Calculations on a shorted Hf0.5Zr0.5O2 FeCAP (Pca21 phase, (001) orientation) with RuAl(110) on both sides (8 cation planes thick, ordered alloy, CsCl-type RuAl strained to fit the film, abrupt single-domain model, polarization counted from cubic fluorite, with 1 O added for each outermost cation at its top interface, polarized away from the top interface, planes counted from the interface that the polarization points away from) with r2SCAN+rVV10 (remark: not checked against measurements; an electrode reconstructed) yield a mean net Bader charge on the cations of cation layer 7 of 2.66 e and a mean net Bader charge on the cations of cation layer 8 of 2.34 e.
Calculations on an MFM capacitor at V = 0 (film: Pca21 HfO2 (001), both electrodes: ZrB2 (0001) with Zr termination) (8 cation monolayers, AlB2-structured ZrB2 epitaxially strained to the film, atomically sharp interfaces, single domain, P measured from cubic fluorite, layers counted from the interface P points away from) with r2SCAN+rVV10 (remark: not checked against measurements) yield a mean net Bader charge on the cations of cation layer 7 of 2.54 e and a mean net Bader charge on the cations of cation layer 8 of 1.92 e.
With r2SCAN+rVV10, we obtain for an MFM capacitor at V = 0 (film: Pca21 Hf0.5Zr0.5O2 (001), both electrodes: IrO2 (100) with O termination) (8 cation planes thick, ordered alloy, rutile IrO2 strained to fit the film, abrupt single-domain model, polarization counted from cubic fluorite, with 1/2 O added for each outermost cation at its top interface, polarized toward the top interface, reached by spontaneous reversal from the opposite polarity, planes counted from the interface that the polarization points away from) (remark: not checked against measurements) a mean net Bader charge on the cations of cation layer 7 of 2.66 e and a mean net Bader charge on the cations of cation layer 8 of 2.64 e.
Calculations on a shorted ferroelectric capacitor whose IrO2(110) electrodes meet the P4mm BaTiO3(001) film with their O planes (11 cation planes thick, ending in BaO, rutile IrO2 strained to fit the film, single domain, polarity named as it started, planes counted from the interface that the polarization points away from) with r2SCAN+rVV10 (remark: not checked against measurements; the film didn't stay uniform, so its phase and any polarization are only the starting ones; an interface reacted) yield a mean net Bader charge on the cations of cation layer 7 of 1.56 e, a mean net Bader charge on the cations of cation layer 8 of 2.29 e, a mean net Bader charge on the cations of cation layer 9 of 1.56 e, a mean net Bader charge on the cations of cation layer 10 of 2.25 e and a mean net Bader charge on the cations of cation layer 11 of 1.59 e.